[DFT-r2SCAN] N vacancy decorated with 2 H atoms in the interfacial region of Si3N4 on the polar faces of Al0.25Ga0.75N, 1.2 Å into a-Si3N4 from interface 1, where Si3N4 meets the metal-polar (0001) face of Al0.25Ga0.75N (remark: one site in one model; shallow levels aren't counted; the defect moves or rebonds away from this site): equilibrium trap charge state with the Fermi level at E_v of Al0.25Ga0.75N = 3 e, q (E_F at Al0.25Ga0.75N CBM) = -1 e
[DFT-HSE06] O vacancy near the interface of SiO2 deposited on the polar faces of Al0.25Ga0.75N, 4.1 Å into amorphous SiO2 from interface 2 (N face, (000-1), of Al0.25Ga0.75N), site bonded to 2 Si (remark: one site in one model; shallow levels aren't counted): equilibrium trap charge state with the Fermi level at E_v of Al0.25Ga0.75N = 2 e, q (E_F at Al0.25Ga0.75N CBM) = 0.00 e